rVV10 run on Te4Sb3AsCl4 in Cm finished: volume = 32 Å³ per atom
hybrid DFT (HSE06) run on La2Co4B2SiGe in Amm2 finished: formation energy = -0.3 eV per atom
HSEsol run on tetragonal Ag2MgY in P4/mmm finished: density of states within about 0.4 eV of the Fermi level = 0.462 states/eV per atom, highest zone-centre vibration of the computed cell = 214.9 cm⁻¹
DFT (LDA) run on tetragonal GaNaO4Zn2 in I-42m, +1% biaxial strain in the (110) plane finished: calculated smallest direct gap = 1.699 eV
DFT (LDA) run on monoclinic HSeTeY in Pm finished: volume = 25 Å³ per atom
SevenNet-l3i5+D3(BJ) (machine-learned potential) run on monoclinic AgAuS in P2_1/m, -1% biaxial strain in the (100) plane (remark: without LO-TO splitting) finished: highest zone-center phonon frequency = 320 cm⁻¹
DFT (r2SCAN) run on rhombohedral N2Zr3 in R-3m, -2.4% uniaxial strain along [1-100] finished: density of states within about 0.2 eV of the Fermi level = 0.384 states/eV per atom, energy relative to the unstrained cell = 7.724 meV/atom, uniaxial stress, positive in tension = -7.256 GPa
DFT (r2SCAN) run on orthorhombic AgCu3Nb6 in Amm2 finished: mean distance from Ag to its 14 nearest neighbours = 2.933 Å
DFT-PBEsol run on rhombohedral Al3Sc2Zn in R-3m finished: volume = 17 Å³ per atom
PET-OMAD-S (machine-learned potential) run on rhombohedral ordered PbS0.25Se0.5Te0.25 in R3m, at 1.5 GPa finished: volume = 28 Å³ per atom
DFT-PBEsol run on trigonal CoCu2 in P-3m1 finished: volume = 11 Å³ per atom
DFT (r2SCAN) run on monoclinic O7Sr2V2 in C2/m (remark: doubtful) finished: mean electron effective mass = 2.33 electron masses